Calculated properties

NiGeTe (No. 14) was studied in HSE06, where its calculated E_gap equals 0.00 eV. Na2NdDyS4 (No. 10) was studied in HSE06 (remark: 4f levels left out), where its calculated E_gap equals 3.09 eV. LiBiF4 (No. 88) was studied in HSE06, where its calculated E_gap equals 6.27 eV. Within HSE06, Bi(HSeO3)(SeO3) (No. 36) is found to have a calculated E_gap of 5.08 eV. PrCoIrO6 (P312) was studied in HSE06 (remark: 4f levels left out), where its calculated E_gap equals 1.77 eV. Rb2ZrW3O12 (No. 166) was studied in r2SCAN, where its calculated E_gap equals 3.00 eV. Within GW (G0W0@r2SCAN), PtGeS3 (No. 12) is found to have a calculated E_gap of 2.18 eV. C7H7NS4W (No. 2) was studied in HSE06, where its calculated E_gap equals 2.21 eV. Within HSE06, Sr8Bi5Cl (No. 82) is found to have a calculated E_gap of 0.90 eV. TaOCl2 (C2/m) was studied in HSE06, where its calculated E_gap equals 1.82 eV. AuGaBrCl3 (No. 1) was studied in HSE06, where its calculated E_gap equals 3.71 eV. As measured, AgInS2 (tetragonal chalcopyrite-type) has a band gap of 1.87 eV. AgInS2 (R-3m) was studied in HSE06, where its calculated E_gap equals 1.94 eV. Mo9Se11 (No. 63) was studied in r2SCAN, where its calculated E_gap equals 0.00 eV. Within HSE06, PdCrO4 (No. 65) is found to have a calculated E_gap of 1.47 eV. Sr2ZrO2S2 (No. 139) was studied in HSE06, where its calculated E_gap equals 3.50 eV. Within HSE06, K2Mn3(SO4)3(OH)2·2H2O (No. 36) is found to have a calculated E_gap of 5.09 eV. Within HSE06, TlU(AsO4)2 (No. 164) is found to have a calculated E_gap of 3.63 eV. Ca8Bi5Sb (No. 82) was studied in r2SCAN+rVV10, where its calculated E_gap equals 0.00 eV. Within HSE06, CuIr2O6 (P42/mnm) is found to have a calculated E_gap of 0.51 eV. Experiment gives NaNbO3 (Pmc21) an optical gap of 3.52 eV (orthorhombic, powder, diffuse reflectance Tauc plot). NaNbO3 (Pmc21) was studied in HSE06, where its calculated E_gap equals 3.84 eV. Ba5P4 (Pnma) was studied in HSE06, where its calculated E_gap equals 1.56 eV. Within HSE06, Tl2AuCl4 (No. 123) is found to have a calculated E_gap of 1.75 eV. Within HSE06, Cs3KNa2As2 (No. 156) is found to have a calculated E_gap of 0.87 eV. Within r2SCAN, Ta2CoB2 (No. 71) is found to have a calculated E_gap of 0.00 eV.